DFT results

Calculations on Zr4Pt (I4/mmm) with r2SCAN yield an electric field gradient Vzz at Pt of -22.7 ×10²¹ V/m² and a quadrupole asymmetry parameter for platinum of 0.00.
With r2SCAN, we obtain for AuSrSi2 (P2_1/m, no. 11) an electric field gradient Vzz at Au of 15.9 ×10²¹ V/m² and a quadrupole asymmetry parameter for gold of 0.71.
Calculations on AuAg2Mg8 (C2/m, no. 12) with r2SCAN yield an electric field gradient Vzz at Au of 10.0 ×10²¹ V/m², a quadrupole asymmetry parameter for gold of 0.80, an absolute value of the nuclear quadrupole coupling constant of gold of 132 MHz and a highest nuclear quadrupole resonance frequency of gold of 73.0 MHz.
With r2SCAN, we obtain for Au4Sr2Ba (I-42d, no. 122) an electric field gradient Vzz at Au of -10.5 ×10²¹ V/m², a quadrupole asymmetry parameter for gold of 0.47, an absolute value of the nuclear quadrupole coupling constant of gold of 139 MHz and a highest nuclear quadrupole resonance frequency of gold of 72.3 MHz.